| Compound | Space group | System | Functional | Remark | Result |
|---|---|---|---|---|---|
| F-terminated wurtzite ZnO(10$\bar{1}$0) with 11.9 F/nm² | - | ligand transfer F* + BCl3 → Cl* + BFCl2, which hands Cl to a top Zn atom (originally bonded to 4 F and 1 O; already with 1 Cl in place of as many F), 1.34 nm² surface cell | r2SCAN+rVV10 | not checked against measurements; the surface is metastable, as it has a lower form | adsorption energy before reaction (negative if bound) -0.69 eV; reaction energy (from the separated reactants to the separated products) -1.04 eV; reaction energy (from the separated reactants to the adsorbed products, before desorption) -1.50 eV; desorption energy of the gaseous product 0.46 eV |
| ZrC | Fm-3m | in shear on (110) along [1-10], other stresses relaxed | DFT (r2SCAN) | not checked against measurements; in r2SCAN an instability sets in before the peak | engineering shear strain at the peak stress 28 % |
| surface of amorphous HfO$_2$, initially bare, where 0.8 O per nm² are each replaced by 2 Cl | - | recoil ejection of Cl from the surface, T = 0 K, cell area A = 1.19 nm², outward recoil ⊥ surface, Cl bound to 2 substrate Hf atoms, height −0.44 Å relative to the topmost atom | r2SCAN+rVV10 on r2SCAN geometries | not checked against measurements; a learned potential made the glass | frozen-atom removal energy (to take neutral Cl far away with every atom frozen) 5.90 eV |
| hydroxylated α-Al2O3(0001), with 15.3 bridging OH per nm² | - | ordered monolayer of the aminosilane C15H35NOSi (O-H* + R-SiMe2(NMe2) → O-SiMe2R* + HNMe2, R = 11-hydroxyundecyl), 3.41 molecules per nm², 2 per cell | rev-vdW-DF2 | - | number of gauche bonds in the tails 1 per cell; mean number of bonds to the surface 1 per molecule; mean bond length from the molecule's Si to the surface's O 1.68 Å |
| gallium aluminum antimonide (GaAlSb$_2$) | #115 | Ni on the Al site, atomically ordered alloy | r2SCAN+rVV10 with HSE06 band edges | spin-orbit coupling matters here, and is left out; less sure for a partly filled d or f shell; this method missed its lab check | transition level above valence band (0/-1) 0.44 eV; transition level below conduction band (0/-1) 0.66 eV |
| (101) face of α-cristobalite SiO$_2$ bearing 2.4 –OSi(CH3)3 and 2.4 –OH groups per square nanometer | - | band of the rock of CH3 bonded to Si (mixed with the motion of the slab's own bonds; 4 modes per cell) at the reacting site before the step O-H* + SiMe3(NMe2) → O-SiMe3* + HNMe2, cell area 1.6 nm² | DFT-PBEsol | not checked against measurements; one of several forms of this termination; less sure, as it couples to atoms that were held; rough, from few k-points | infrared intensity (per cell, summed over both in-plane directions) 300 km/mol |
| hydroxylated hexagonal La$_2$O$_3$(0001) surface with 10.0 OH/nm² | - | reaction O-H* + Ta(NMe2)5 → O-Ta(NMe2)4* + HNMe2 (first ligand exchange), 1.20 nm² surface cell | r2SCAN+rVV10 | - | zero-point correction to the activation barrier (from the adsorbed state) -0.10 eV; zero-point correction to the transition-state energy (relative to the separated reactants) -0.07 eV; zero-point correction to the adsorption energy before reaction 0.03 eV; zero-point correction to the reaction energy (from the separated reactants to the separated products) 0.03 eV |
| neutral complex [Cd(H$_3$SiO$_4$)$_2$(H$_2$O)$_4$] in water | - | octahedral, singlet, ligand bound by 2 O, protonated at O ×6; ligand, in any protonation state: silicate | B3LYP-D4/C-PCM with no outer waters | - | O-H bond length of the most positive H 0.971 Å; zero-point energy 508.3 kJ/mol; coordination number of Cd 6 |
| H abstraction from adsorbed Ir(acac)3, giving Ir(CH$_3$C(O)CC(CH$_3$)O)(acac)2* and H*, on iridium(211) bearing an H precoverage of 5.5 nm⁻² | - | 1.82 nm² cell, acac: acetylacetonate | RPBE//rev-vdW-DF2 | any barrier to entering the layer is left out | energy of the transition state relative to the gas-phase reactant 2.12 eV |
| 4H-CSi | #186 | complex of vanadium on the Si site and a F interstitial, 4H polytype, 0 charge state, Si site with 4 C neighbors at 1.89–1.90 Å | DFT (r2SCAN) | such values missed their lab check | initial-state C 1s binding-energy shift from the perfect crystal (one atom 2.9 Å from the defect's centre, the highest in value of 3 sorts there) 0.06 eV; initial-state Si 2p binding-energy shift from the perfect crystal (one atom 3.5 Å from the defect's centre) 0.00 eV; initial-state Si 2p binding-energy shift from the perfect crystal (mean over 2 atoms 3.9 Å from the defect's centre) 0.15 eV; initial-state Si 2p binding-energy shift from the perfect crystal (one atom 4.5 Å from the defect's centre) -0.19 eV; initial-state Si 2p binding-energy shift from the perfect crystal (mean over 2 atoms 4.7 Å from the defect's centre) -0.24 eV |
| reaction CH4* → CH3* + H* on Al-terminated γ-TiAl(110) precovered with 4.4 Al(CH3) per nm² | - | surface cell area 1.37 nm² | RPBE//rev-vdW-DF2 | - | reverse activation barrier from the separately adsorbed products 1.16 eV; energy of the transition state relative to the gas-phase reactant 2.25 eV; energy of the transition state less that on the clean surface, both relative to the gas 0.44 eV |
| a single Co adatom on Al(111) with Si in a quarter of its top layer | - | - | r2SCAN+rVV10 | not checked against measurements; the adatom is metastable, as it's lower once it enters or rearranges the surface; it's partly embedded in the top layer; the added element's arrangement is assumed | hopping diffusion barrier in the easiest direction 1.045 eV; barrier for exchange with a surface atom 0.038 eV |
| extra O atom at an interstitial site near the amorphous HfO$_2$/amorphous InGaZnO$_4$ interface | - | 6.1 Å into the amorphous InGaZnO4 from interface 1, bonded to 1 In + 1 O + 1 Zn at charge 0, bonded to 3 Ga + 1 In at charge -2, Fermi level at the VBM of amorphous InGaZnO4, against O2 molecules | HISS | one site in one model; not checked against measurements | formation energy (charge 0) 1.32 eV; formation energy (charge -1) 4.60 eV; formation energy (charge -2) 6.27 eV |
| otherwise H-passivated Ge(001)-(2×1) surface | - | band of the antisymmetric Ge-H stretch of GeH3 bonded to Ge (4 modes per cell) at the reacting site after the step Ge2H6(g) → GeH3* + GeH3* (at the two atoms of one dimer (bare Ge and bare Ge)), cell area 2.6 nm² | DFT-PBEsol | not checked against measurements; the product may have lower forms | infrared intensity (per cell, field normal to the surface) 17 km/mol |
| amorphous gallium zinc oxide with an atomic Ga:Zn ratio of 1:2 | - | O atom (bonded to 4 Zn; to 1 Ga and 3 Zn without the defect; 2.68 Å from the defect) at an O vacancy (charge +2; the missing O was bonded to 1 Ga and 2 Zn; nearest metals Zn at 1.7 Å, Ga at 2.6 Å, Zn at 3.1 Å, Zn at 3.2 Å and Ga at 3.3 Å) | HSE06 on r2SCAN geometries | such values missed their lab check; a learned potential made the glass | quadrupole coupling C_Q of ¹⁷O 4.88 MHz |
| F-decorated O vacancy near the SiO$_2$/Si(001) interface in model 3 | - | within non-crystalline SiO$_2$, 0.4 Å from interface no. 1 | DFT (r2SCAN) | one site in one model; shallow levels aren't counted; the passivant doesn't stay bonded at the defect; its rebonding leaves an atom further out short of a bond; its depth differs with its charge | stable charge with the Fermi level at the VBM of Si 1 e; stable charge with the Fermi level at the CBM of Si 0.00 e |
| aluminum nitride (AlN) | - | complex of Zn on the Al site and an Al monovacancy, charge 0, spin 1, about Cs symmetry, nucleus: Al with 4 N at 1.87 to 1.88 Å, 5.11 Å from the atom with the most spin, mean of 2 alike | PBEsol on HSE06 geometries | the ground state is unsure; may be spin-contaminated | quadrupole coupling eQVzz/h of ²⁷Al 2.67 MHz; net spin on the atom (in its Voronoi cell) 0.002 electrons |
| underdense amorphous InGaZnO$_4$ of density 5.53 g/cm³ | - | O atom (bonded to 1 In, 1 Ga and 1 Zn; 2.57 Å from the defect) at an O vacancy holding two H (charge 0; as two H on metals; the missing O was bonded to 3 In and 1 Ga; nearest metals Ga at 1.9 Å, In at 2.3 Å, In at 2.4 Å, In at 2.8 Å and Zn at 3.3 Å) | LAK on r2SCAN geometries | such values missed their lab check; a learned potential made the glass; includes a lasting rearrangement of the glass | quadrupole coupling C_Q of ¹⁷O 4.52 MHz |
| AlHCl* → AlCl* + H* on η2-CuAl(001) (Al/Cu-terminated, axis convention b < c < a) | - | - | rev-vdW-DF2 | - | Al-H distance in the transition state (breaking bond) 2.67 Å; magnitude of the transition state's imaginary frequency (rigid slab) 375 cm-1; net Bader charge on the adsorbate in the transition state -0.55 e; zero-point correction to the forward barrier -0.06 eV |
| gas-phase ligand-exchange reaction SiCl(CH$_2$CH$_3$)$_2$(CH$_3$) + Zn(C$_2$H$_5$)$_2$ → SiCl(CH$_2$CH$_3$)$_3$ + Zn(C$_2$H$_5$)(CH$_3$) | - | - | transition-state theory with Eckart tunneling on PBE0-D3(BJ)//ωB97X-D3(BJ) | not checked against measurements; a lower saddle may exist | log10 of the rate constant in cm³ molecule⁻¹ s⁻¹ (100 °C, high-pressure limit) -41.5; log10 of the rate constant in cm³ molecule⁻¹ s⁻¹ (200 °C, high-pressure limit) -36.4; log10 of the rate constant in cm³ molecule⁻¹ s⁻¹ (300 °C, high-pressure limit) -33.0; log10 of the rate constant in cm³ molecule⁻¹ s⁻¹ (400 °C, high-pressure limit) -30.6 |
| tantalum carbide (TaC) | #225 | Br bound to the C vacancy, Br coordination: 6 Ta + 12 C | DFT (r2SCAN) | - | vibrational energy ħω of Br in the fixed host (lowest of three modes) 30 meV; vibrational energy ħω of Br in the fixed host (middle of three modes) 30 meV; vibrational energy ħω of Br in the fixed host (highest of three modes) 30 meV |
| HfO$_4$Si | #141 | complex of Y on the Hf site and a H interstitial, charge 0, atom: O with 1 H at 0.99 Å, 1 Si at 1.69 Å, 1 Y at 2.35 Å and 1 Hf at 2.42 Å, 1.0 Å from the defect | r2SCAN ΔSCF | such values missed their lab check | core-level O 1s binding-energy shift (relative to the perfect crystal) 2.40 eV; initial-state part of the O 1s shift (relative to the perfect crystal) 1.84 eV; final-state (screening) part of the O 1s shift (relative to the perfect crystal) 0.56 eV |
| beryllium in place of an tantalum atom in amorphous Ru$_{37}$Ta$_{37}$N$_{26}$ | - | mean value over the sites sampled | RPBE on r2SCAN geometries | not checked against measurements; a learned potential made the glass; some hops differ from the host atom's; only 2 sites gave a value; sites were chosen for an easy hop of the host's atom | binding energy to a neighbouring Ta vacancy (positive if they attract) 0.52 eV |
| amorphous gallium zinc oxide with an atomic Ga:Zn ratio of 1:5 | - | O atom (bonded to 4 Zn; 3.18 Å from the defect) at an O vacancy (charge 0; the missing O was bonded to 1 Ga and 2 Zn; nearest metals Zn at 1.6 Å, Zn at 1.6 Å, Ga at 2.4 Å, Zn at 2.7 Å and Zn at 2.8 Å) | LAK on r2SCAN geometries | such values missed their lab check; a learned potential made the glass; the sign means little, as η is near 1 | quadrupole coupling C_Q of ¹⁷O 2.35 MHz |